r²SCAN+rVV10 run on AgAuP3 [C2/m] finished: E_f = -0.08 eV per atom
PBE against the same structure run on ThTe2 (thorium ditelluride) [P-3m1], compare: structure finished: energy with respect to the lower-energy polymorph reported for the trial (PBE) = 27 meV per atom